formula; space group; case; functional; remark; result
monoclinic HfO2; P21/c; F on O's site next to N on O's site, charge +1, spin 1/2, on the O site with 3 Hf at a mean 2.08 Å and the O site with 3 Hf at a mean 2.08 Å, about C1 symmetry, nucleus: O with 3 Hf at 2.04 to 2.14 Å, 2.87 Å from the atom with the most spin; r2SCAN on HSE06 geometries; "this charge is never the stable one; in a test radical the isotropic part was over 25% off the all-electron value"; "isotropic ¹⁷O HFCC -9.29 MHz; ¹⁷O dipolar hyperfine coupling T (A∥ = a_iso + 2T) -5.42 MHz"
alpha-quartz SiO2; P3221; substitutional B on the Si site, charge +1, spin 1, about C2 symmetry, nucleus: O with 2 Si at 1.60 to 1.62 Å, 3.49 Å from the atom with the most spin, mean of 2 alike; DD-PBE0 on HSE06 geometries; "a lower, rearranged state exists; HSE06, which gave the structure, may spread the hole too far"; "isotropic ¹⁷O HFCC -1.94 MHz; ¹⁷O dipolar hyperfine coupling T (A∥ = a_iso + 2T) -1.23 MHz; electric quadrupole interaction constant eQV_zz/h of O-17 -5.57 MHz; spin-up minus spin-down electron count in the atom's Voronoi cell 0.011 electrons"